r2SCAN+rVV10 gives CuInMgTe3 in C2221 a density-of-states mass of the electrons of 0.12 mₑ, a density-of-states mass of the holes of 1.69 mₑ, an electrons' least distance to the next band, among the states near their edge of 0.40 eV, an electron mass in the lightest direction of 0.12 mₑ, an electron mass in the heaviest direction of 0.16 mₑ and a distance from the electrons' edge to the other spin's of 0.00 eV.
the study of adsorption in HSE06+D4 (starting from r2SCAN's structures) gives a (10-14) slab of NiPY in P63/mmc an adsorption energy of COOH by HSE06+D4 of -2.90 eV, an adsorption energy of COOH less that of HCOO by HSE06+D4 of 0.75 eV and an adsorption energy of HCOO by HSE06+D4 of -3.64 eV.
r2SCAN+rVV10 gives a (11-21) slab of BaBiPt in P-6m2 a surface energy of 0.8 J/m2.
DFT (r2SCAN) predicts that the (10-11) surface of Na9ScMo6O24 in R-3 has a surface energy of 0.5 J/m2.
DFT (r2SCAN) gives Ag8Al3La3 in C2/m a volume of 22 Å³/atom.
HSE06+D3 predicts that Ga2MgS2Se2 in R-3m has a formation energy of -1.0 eV/atom.
DFT (r2SCAN) gives delafossite CoO2Pt a magnetic moment of 0.0 μB/atom.
hybrid DFT (HSE06) gives Ag7Cr8Hf8LiS32 in Fmm2 a calculated band gap of 1.7 eV.
r2SCAN+U gives Li24Mn3GeCl32 in I4/mmm (remark: the magnetic order is undecided) a largest atomic moment of 4.48 μB, a magnetisation of 0.05 T and a lead of parallel spins over the best other order of -1 meV per magnetic atom.
DFT (r2SCAN) gives C18FTa12Zr12 in C2/m (no spin) a volume of 13 Å³/atom.
r2SCAN+rVV10 predicts that BaK2SnTe4 in I-42m has a volume of 37 Å³/atom.
DFT (r2SCAN) gives AgAl3Y2 in Cm an energy of the cheapest swap of two unlike atoms of 0.02 eV.
hybrid DFT (HSE06) gives Bi2WO6 in C2/m a calculated band gap of 3.1 eV.
DFT (r2SCAN) predicts that a (100) slab of GeO4Si in I-4 has an ionization potential of 8.6 eV.
r2SCAN+rVV10 gives a (101) slab of F7Mg2Na3 in I4/mmm (remark: perhaps lowered by a distortion) a surface energy of 0.6 J/m2.
AMSET in r2SCAN predicts that Ag16Al7B8InO32 in I-4 (temperature: 300, carriers: holes, doping: 19) has a mobility of holes at 300 K by AMSET of 1 cm²/(V s), a Seebeck coefficient with 10¹⁹ holes per cm³ at 300 K by AMSET of 445 μV/K and a peak power factor with holes at 300 K by AMSET of 0.9 μW/(cm K²).